[rev-vdW-DF2] ZrPt4S7Se3 in #156, +0.8% biaxial strain in the (0001) plane: density of states within about 0.4 eV of the Fermi level = 0.161 states/eV per atom, energy relative to the unstrained cell = 1.461 meV/atom, mean in-plane stress, positive in tension = 1.519 GPa
[r2SCAN] NaLiTiTeO6 in #146: formation energy = -2.21 eV/atom
[SCAN+rVV10] Ti2Pt3 in #71: density of states within about 0.2 eV of the Fermi level = 0.775 states/eV per atom
[MVS] Al3In3P2N3Sb in #25, +1% biaxial strain in the (100) plane, other dimensions held: density of states within about 0.4 eV of the Fermi level = 0.195 states/eV per atom